First-principles data

At the LDA level, ferroelectric LiTaO3 in R3c shows a direction-averaged optical dielectric constant of 5.116, a directionally averaged long-wavelength refractive index of 2.262 and a birefringence (ne − no) of 0.018. Measurements on it find an electronic permittivity of 4.53 (single crystal, along c, 300 K, infrared reflectivity fit), a refractive index of 2.18 and a size of the birefringence of 0.002 (at 632.8 nm).

According to HSE12s, MoPt3Al2 in P4/mmm (on the lattice of MoRu3Al2) has a DOS near EF (about ±0.2 eV) of 0.349 states/eV per atom, a near-EF spin polarization of -9.32 % and a largest single-site spin moment (m_max) of 0.750 μ_B.

At the PBEsol level, A-type Y₂O₃ in P3̄m1 (+1.6% biaxial strain in the (0001) plane) shows a low-frequency dielectric constant of 21. As measured, unstrained Y2O3 (Ia-3) has a static permittivity of 15 (approximate value).

According to HSE06, the strontium copper phosphide SrCu₄P₂ in R3̄m (on the lattice of BaCu4P2) has a DOS near EF (about ±0.2 eV) of 0.117 states/eV per atom.

At the PBEsol level, AlBP₂ in P4̄m2 (-1.5% uniaxial strain along [110]) shows an average volume per atom of 16 A^3/atom.

At the PBEsol level, intermetallic HfTiZrSn in P4mm (on the lattice of HfTiNbSn) shows a DOS near EF (about ±0.2 eV) of 1.208 states/eV per atom, a mean Fermi velocity ⟨vF⟩ of 2.592 10⁵ m/s, an isotropically averaged Drude plasma energy of 3.940 eV, a Drude plasma frequency for light polarized in the basal plane of 4.495 eV, an ωp ∥ c of 2.483 eV and a direction-averaged ρλ of 10.73 10⁻¹⁶ Ω m².

According to r²SCAN, the zirconium tungsten cobalt silicide ZrWCoSi₂ in I4̄m2 (-3% biaxial strain in the (110) plane) has a DOS near EF (about ±0.2 eV) of 0.603 states/eV per atom, a near-EF spin polarization of -19.47 %, a largest single-site spin moment (m_max) of 1.413 μ_B, an E_strained − E_unstrained of 33.60 meV/atom and a half-trace of the in-plane stress tensor (compression negative) of -11.92 GPa.

According to HSE06, TaMoCN in P3̄m1 has a theoretical band gap Eg of 0.0 eV.

According to r²SCAN, CaC2N2Se2 in C2/c (remark: without LO-TO splitting) has a maximum zone-center phonon frequency (no LO-TO splitting) of 2074 cm^-1.

At the HISS level, Sn2GeSi5 in P-42m shows a bulk modulus B of 83 GPa.

At the MACE-MPA-0 (machine-learned potential) level, Ga₄GeSb₂Te in I4̄2m shows an average volume per atom of 29 A^3/atom.

At the WC level, intermetallic Ti₃Al₂ in R3̄m shows an average volume per atom of 16 A^3/atom.